## Lu3AlO6 in R-3
r²SCAN results
crystallographic density Dx: 8.64 g/cm^3
decomposition energy (negative if stable): 37 meV/atom
atomisation energy per atom: 7.02 eV per atom

## AuInSe2 in Cc
r²SCAN results
E_form: -0.45 eV per atom

## CaMg(AsO4)F in C2/c, No. 15, (100) facet
r²SCAN results
surface energy: 0.61 J/m2

## TbNi3CuB in P6/mmm, No. 191
r²SCAN results
E_form: -0.48 eV per atom

## hafnium digermanide in P6_222, No. 180
r²SCAN results
bulk elastic modulus: 126 GPa

## CuRh2Se4 in Fd-3m, No. 227, (110) facet
r²SCAN+rVV10 results
surface energy: 1.03 J/m2

## Sc4GeS2 in I4/mmm, No. 139
r²SCAN results
G-modulus: 50 GPa
Young's modulus: 125 GPa

## TiW3 in Immm, No. 71, (103) facet
r²SCAN results
work function: 3.90 eV